First-principles data

Formula & Symmetry & Case & Theory & Result \\
\hline
CaAg2P2 & I4/mmm & - & SevenNet-l3i5 (machine-learned potential) & formation energy -0.42 eV/atom \\
As2SSe2 & Cm & sheet, 1 layer & PBE+D3(BJ) & cleaving energy 0.47 J/m² \\